Compound & Space group & Functional & Distance to the next valence band [eV] \\
\hline
K₂Li(SCN)₃ & Pna2₁ & r²SCAN & 0.00 \\